First-principles data

La2RuAlO6 in R-3
functional: SevenNet-0 (machine-learned potential)
remark: without LO-TO splitting
highest zone-center phonon frequency: 667 cm⁻¹

TaAl6 in I4/mmm
functional: EAM (force field)
remark: doubtful: it relaxed to a cell whose proportions differ from the given one's by over 8%; without LO-TO splitting
highest zone-center phonon frequency: 279 cm⁻¹

LaPdCuGa in R3m
functional: PET-OMat-S (machine-learned potential)
remark: without LO-TO splitting
highest zone-center phonon frequency: 191 cm⁻¹

YScInN3 in P4/nmm
functional: DFT (PBEsol)
remark: without LO-TO splitting
highest zone-center phonon frequency: 629 cm⁻¹

HfTa3C2As2 in P3m1
functional: DFT (PBEsol)
remark: without LO-TO splitting
highest zone-center phonon frequency: 634 cm⁻¹

NbCrP in P-62m
functional: DFT (PBEsol)
remark: without LO-TO splitting
highest zone-center phonon frequency: 446 cm⁻¹

MgPtPd4 in Cmmm
functional: MACE-MPA-0 (machine-learned potential)
remark: without LO-TO splitting
highest zone-center phonon frequency: 248 cm⁻¹

PtPd3Te8 in P-3m1
functional: DFT (PBEsol)
remark: without LO-TO splitting
highest zone-center phonon frequency: 186 cm⁻¹

MgHgZn2S4 in R3m
functional: DFT (PBEsol)
remark: without LO-TO splitting
highest zone-center phonon frequency: 375 cm⁻¹

TaNb2VC2 in P3m1
functional: MACE-MPA-0 (machine-learned potential)
remark: without LO-TO splitting
highest zone-center phonon frequency: 586 cm⁻¹

Au4CuGa2 in Pbam
functional: DFT (PBEsol)
remark: without LO-TO splitting
highest zone-center phonon frequency: 202 cm⁻¹

RaPo3 in P4/mbm
functional: DFT (PBEsol)
remark: without LO-TO splitting
highest zone-center phonon frequency: 107 cm⁻¹

CdZn4SeTe4 in R3m
functional: Stillinger-Weber (force field)
remark: without LO-TO splitting
highest zone-center phonon frequency: 299 cm⁻¹

ordered Ta0.625Nb0.375 in P4/mmm
functional: DFT (PBEsol)
remark: without LO-TO splitting
highest zone-center phonon frequency: 199 cm⁻¹

LaYRuPd in F-43m
functional: DFT (PBEsol)
remark: without LO-TO splitting
highest zone-center phonon frequency: 155 cm⁻¹

MgSn4ZnO6 in Cm
functional: rVV10
remark: without LO-TO splitting
highest zone-center phonon frequency: 562 cm⁻¹